{"formula": "ordered NiSeBr0.5Cl0.5", "sg": "Pmm2, no. 25", "xc": "r2SCAN+rVV10", "volume [Å³/atom]": 20}
{"formula": "RbNi3S4", "sg": "P6/mmm", "xc": "DFT-PBE", "volume [Å³/atom]": 24}